DFT results

Formula & Space group & Method & Remark & Result \\
\hline
hexagonal InN(11$\bar{2}$0) with a cubic NiMnSb(100) overlayer, coincidence cell 3 & - & r2SCAN+rVV10 & this method failed a lab check: work of separation & separation work 2.42 J/m² \\
InGaAs (In content 25%)/Al$_{0.125}$Ga$_{0.875}$As$_{0.9375}$Sb$_{0.0625}$ interface grown on GaAs(001) & - & HSE06 + spin-orbit coupling & - & conduction band discontinuity ΔE$_c$ (positive if higher in Al$_{0.125}$Ga$_{0.875}$As$_{0.9375}$Sb$_{0.0625}$) 0.292 eV; valence band discontinuity ΔE$_v$ (positive if higher in In$_{0.25}$Ga$_{0.75}$As) 0.0677 eV; calculated band gap E$_g$ of In$_{0.25}$Ga$_{0.75}$As 0.950 eV; calculated band gap E$_g$ of Al$_{0.125}$Ga$_{0.875}$As$_{0.9375}$Sb$_{0.0625}$ 1.31 eV \\
ZrTi$_2$Ni & Cmcm, no. 63 & r2SCAN meta-GGA & - & cell volume per atom 16.9 Å³ per atom \\
hexagonal NbN(10$\bar{1}$0) with a hexagonal TaSi$_2$(0001) overlayer & - & r2SCAN+rVV10 & - & separation work 2.96 J/m²; minimum interfacial distance 1.80 angstrom; work function difference (TaSi$_2$ minus NbN) -1.20 eV \\
Pd(001)/Ca-terminated orthorhombic perovskite-structured CaTiO$_3$(010) & - & r2SCAN+rVV10 & - & equilibrium interface separation d$_{eq}$ 2.33 angstrom \\
film of fcc Al(100) on cubic LaN(100) & - & r2SCAN+rVV10 with HSE06 band edges & this method failed a lab check: a barrier's change between two metals on one substrate & electron barrier height -0.395 eV; hole barrier height 1.04 eV \\
trigonal SiO$_2$(10$\bar{1}$0) with an orthorhombic Au$_2$O$_3$(010) overlayer & - & r2SCAN+rVV10 & - & minimum interfacial distance 1.67 angstrom \\
wurtz-stannite Cu$_2$CdSiSe$_4$(110) with a rhombohedral RbNdO$_2$(0001) overlayer & - & r2SCAN+rVV10 & - & separation work 0.189 J/m²; minimum interfacial distance 3.48 angstrom; interfacial dipole -1.64 eV \\
Pt(111)/GeO$_2$(0001) (quartz type) & - & r2SCAN+rVV10 & - & equilibrium interface separation d$_{eq}$ 3.01 angstrom \\
monoclinic AlGa$_3$N$_4$(010) [wurtzite (11-20)] with an orthorhombic AlGaN$_2$(100) [wurtzite (11-20)] overlayer & - & r2SCAN+rVV10 & - & separation work 4.90 J/m²; minimum interfacial distance 1.88 angstrom; interfacial dipole -0.237 eV \\
bilayer with Mo$_{0.25}$W$_{0.75}$Se$_2$ on top of Bi$_2$Se$_3$ & - & r2SCAN+rVV10 & unreliable, as it has next to no gap & E$_{bind}$ 15.3 meV Å⁻²; interface spacing 3.49 angstrom \\
monoclinic SrGa$_4$O$_7$(001) with an orthorhombic ZrTe$_5$(021) overlayer & - & r2SCAN+rVV10 & this method failed a lab check: work of separation & separation work 0.367 J/m² \\
P-31m PbSb2O6(10-12) on Fd-3m Si(100) & - & r2SCAN+rVV10 with HSE06 band edges & - & valence band discontinuity ΔE$_v$ (positive if higher in PbSb$_2$O$_6$) -2.17 eV; conduction band discontinuity ΔE$_c$ (positive if higher in PbSb$_2$O$_6$) -0.0741 eV \\
Cu alloyed with N (T = 600 K) & - & r2SCAN meta-GGA & - & free energy of solute segregation to grain boundaries -0.605 eV; segregation energy at the most favourable site -0.872 eV; solute misfit volume 9.88 Å^3 \\
Hf$_2$Si/Ge(111) metal-semiconductor junction & - & r2SCAN with HSE06 band edges & - & electron barrier height 0.598 eV; hole barrier height 0.0542 eV \\
Pm-3m KMgH3(100) on Fd-3m MgIn2S4(100) & - & r2SCAN+rVV10 with HSE06 band edges & - & valence band discontinuity ΔE$_v$ (positive if higher in KMgH$_3$) 0.547 eV; conduction band discontinuity ΔE$_c$ (positive if higher in KMgH$_3$) 1.44 eV \\
hexagonal CdSe(0001)A with a hexagonal MoSe$_2$(0001) overlayer & - & r2SCAN+rVV10 & - & separation work 0.332 J/m²; minimum interfacial distance 3.25 angstrom; interfacial dipole -0.285 eV \\
orthorhombic Sb$_2$S$_3$(100) with a tetragonal BaSrTi$_2$O$_6$(100) [perovskite (110)] overlayer & - & r2SCAN+rVV10 & - & separation work 0.362 J/m²; minimum interfacial distance 2.01 angstrom; interfacial dipole -0.415 eV \\
cubic AlP(110) with an orthorhombic BaCO$_3$(001) overlayer, coincidence cell 2 & - & r2SCAN+rVV10 & - & separation work 0.664 J/m²; minimum interfacial distance 1.85 angstrom; interfacial dipole -3.01 eV \\
R3m BaTiO3(11-20) on I-42d CuInS2(110) & - & r2SCAN+rVV10 & - & separation work 1.21 J/m²; minimum interfacial distance 2.24 angstrom; interfacial dipole -1.12 eV \\
R-3m Bi4Se3(0001) on P21 HfZrO4(001) [ferroelectric hafnia (100)] & - & r2SCAN+rVV10 & this method failed a lab check: work of separation & separation work 0.394 J/m² \\
film of cubic ScPt(111) on orthorhombic AlInN$_2$(100) [wurtzite (11-20)], coincidence cell 2 & - & r2SCAN+rVV10 with HSE06 band edges & this method failed a lab check: a barrier's change between two metals on one substrate & electron barrier height 0.739 eV; hole barrier height 1.78 eV \\
film of fcc Pd(111) on tetragonal LaCuOSe(102), coincidence cell 3 & - & r2SCAN+rVV10 with HSE06 band edges & this method failed a lab check: a barrier's change between two metals on one substrate & electron barrier height 1.97 eV; hole barrier height 0.657 eV \\
trigonal Si$_3$N$_4$(10$\bar{1}$0) with a L21 Co$_2$FeAl(110) overlayer & - & r2SCAN+rVV10 & this method failed a lab check: work of separation & separation work 2.50 J/m² \\
cubic TiCoSb(110) with a hexagonal Zr(10$\bar{1}$1) overlayer & - & r2SCAN+rVV10 & - & minimum interfacial distance 2.51 angstrom; interfacial dipole -0.226 eV \\
Fm-3m Au(100) on P-43m Cu3TaTe4(100) & - & r2SCAN+rVV10 & - & minimum interfacial distance 2.62 angstrom; interfacial dipole 1.18 eV \\
TaSi$_2$/GaSb(001) metal-semiconductor junction & - & r2SCAN meta-GGA & - & interface energy per unit area 1.56 J/m² \\
Pnma Sb2S3(100) on R-3m Ba3As2O8(01-12) & - & r2SCAN+rVV10 & - & separation work 0.469 J/m²; minimum interfacial distance 2.24 angstrom; interfacial dipole 1.01 eV \\
K$_{0.5}$Ag$_{0.5}$NbO$_3$/AgTa$_{0.5}$Nb$_{0.5}$O$_3$ interface grown on K$_{0.5}$Ag$_{0.5}$NbO$_3$(001) & - & a dielectric-dependent hybrid + spin-orbit coupling & - & valence band discontinuity ΔE$_v$ (positive if higher in K$_{0.5}$Ag$_{0.5}$NbO$_3$) -0.313 eV; calculated band gap E$_g$ of K$_{0.5}$Ag$_{0.5}$NbO$_3$ 2.73 eV; calculated band gap E$_g$ of AgTa$_{0.5}$Nb$_{0.5}$O$_3$ 2.72 eV \\
cubic SrO(100) with an orthorhombic K$_2$PtS$_2$(001) overlayer & - & r2SCAN+rVV10 & - & separation work 0.583 J/m²; minimum interfacial distance 2.50 angstrom; interfacial dipole -1.37 eV \\
cubic C(111) with a proustite Ag$_3$AsS$_3$(11$\bar{2}$0) overlayer & - & r2SCAN+rVV10 & - & minimum interfacial distance 1.84 angstrom \\
film of cubic RuAl(100) on kesterite Cu$_2$ZnGeTe$_4$(001) & - & r2SCAN+rVV10 with HSE06 band edges & this method failed a lab check: a barrier's change between two metals on one substrate & electron barrier height 0.0978 eV; hole barrier height 0.292 eV \\